According to PBEsol, the band of the bend of OH bonded to Si (2 modes per cell) at the reacting site after the step O-H* + Si(nPr)(OMe)3 → O-Si(nPr)(OMe)2* + MeOH on a-SiO$_{2}$ (4.1 OH/nm²) (1.5 nm² cell) (remark: not checked against measurements; one small patch, and a learned potential made the glass; the product may have lower forms) has an I$_{IR}$ per cell (E ⊥ surface) of 37 km/mol.
According to r²SCAN, an O atom (bonded to 2 In, 1 Ga and 1 Zn; 3.93 Å from the defect) at interstitial H (charge -1; as a hydroxyl; nearest metals Ga at 2.4 Å, Ga at 2.4 Å, Zn at 2.6 Å, Zn at 3.1 Å and Zn at 3.1 Å) in a-InGaZnO$_{4}$ (remark: such values missed their lab check; a learned potential made the glass; metals trap two of the electrons, and in HSE06 such forms are almost never as stable as charge +1; includes a lasting rearrangement of the glass) has a ¹⁷O quadrupolar coupling constant C_Q of 2.90 MHz and a η$_{Q}$ of 0.71.
At the binary-encounter-Bethe (BEB) theory on Hartree-Fock orbitals with an ωB97M-V threshold level, gaseous WO2(OH)2 (name: dihydroxodioxotungsten) (remark: not checked against measurements; Hartree-Fock's electronic state may differ from DFT's) shows a peak total electron-impact ionisation cross-section of 9.47 Å² and an electron energy at which the ionization cross section peaks of 100 eV.
According to PBEsol (partly with r2SCAN force constants) + Boltzmann transport (3- and 4-phonon and isotope scattering), B1 magnesium oxide (remark: not checked against measurements) has a κ$_{L}$ (300 K, boundary MFP 20 nm) of 20.0 W/mK, a κ$_{L}$ (300 K, boundary MFP 100 nm) of 33.5 W/mK and a κ$_{L}$ (300 K, boundary MFP 1000 nm) of 45.4 W/mK.
According to scalar-relativistic r2SCAN, an isolated pair of neutral Se and Bi atoms (lowest electronic state found, classical scattering by the repulsive part of the potential, by centre-of-mass energy) (remark: not checked against measurements) has a σ$_{MT}$(E = 100 eV) of 5.31 Å², a σ$_{MT}$(E = 300 eV) of 3.41 Å², a σ$_{MT}$(E = 1000 eV) of 1.94 Å² and a σ$_{MT}$(E = 3000 eV) of 1.06 Å².
According to ωB97M-V/SMD//B3LYP-D4, the wet-etch step in which aqueous H$_{3}$O⁺ breaks the Si-F bond of Si(SiH$_{3}$)$_{3}$-F (a model cluster for silicon previously etched with a halogen) by acid hydrolysis (1 further explicit water, etchant at 1 mol/L, direct path with no adduct) (remark: this method missed its lab check; no saddle was found, so a constrained structure stands in for it; with so few waters the separated reactants lie too high, so the etchant seems too reactive) has an electronic energy of the transition state relative to the separated reactants (Si-O forms, Si-F breaks and H transfer) of 50.2 kJ/mol.
According to rev-vdW-DF2, the band of the bend of NH bonded to three Ga (12 modes per cell) on GaN(10-10), with one F on each top Ga and one H on each top N (1.0 nm² cell) (remark: not checked against measurements) has an I$_{IR}$ per cell (E ⊥ surface) of 8.8 km/mol.
At the rev-vdW-DF2 level, the overall reaction Co(CO)$_{4}$ (g) + SiH$_{2}$Cl$_{2}$ (g) → CoSi (s) + 4CO (g) + 2HCl (g) (remark: this method missed its lab check, putting depositions too far uphill) shows a reaction energy (electronic) of 2.56 eV, a ΔG$_{rxn}$ (200 °C, each gas at 1 bar) of -0.07 eV, a ΔG$_{rxn}$ (300 °C, each gas at 1 bar) of -0.58 eV and a ΔG$_{rxn}$ (400 °C, each gas at 1 bar) of -1.07 eV.
According to RPBE//rev-vdW-DF2, MoBr2 adsorbed on Mo(111) (remark: the same calculation in rev-vdW-DF2 missed its lab check) has a formation energy relative to Mo(s), HBr(g) and H$_{2}$(g) of -3.77 eV.
According to LC-ωPBE-D3(BJ)/SMD//B3LYP-D4 with no outer waters, the aqueous equilibrium [Hg(H2O)6]²⁺ + NH3 ⇌ [Hg(NH3)(H2O)5]²⁺ + H2O (remark: the same calculation in ωB97M-V/SMD missed its lab check; the method's mean absolute error on like measurements is 8.8 log units) has a log10 of the association constant at 25 °C of 11.4.
At the PBEsol level, the polar Pca2₁ phase of ZrO$_{2}$ with 6.25 cat.% Ce ((001) film at 0% biaxial strain, one quasi-random Zr30Ce2O64 cell) (remark: not checked against measurements) shows an average clamped static dielectric constant of 27.8, a static relative permittivity ε$_{r}$ along the film normal at constant strain of 29.7, a direction-averaged optical permittivity of 5.68, a static dielectric constant for E ∥ a (long axis), clamped cell of 23.7, a static dielectric constant along b at fixed strain of 30.0 and an ε$_{c}$ at fixed strain (static, polar axis) of 29.7.
At the r2SCAN+rVV10 level, tetrakis(dimethylamido)hafnium adsorbed on a full inhibitor layer of (diethylamino)trimethylsilane (bound by SiMe3(NEt2) → SiC7H18N* + ½ H2; 2.0 per nm²), less one molecule per cell, on bare tungsten(110) (1.48 nm² cell) shows a shortest hafnium–tungsten distance, from the molecule to the surface of 3.21 Å, a shortest nitrogen–tungsten distance, from the molecule to the surface of 2.23 Å, a h(Hf) of the precursor above the uppermost heavy atom of the unperturbed layer of -1.6 Å and a net Bader charge of the adsorbed molecule of -0.29 e.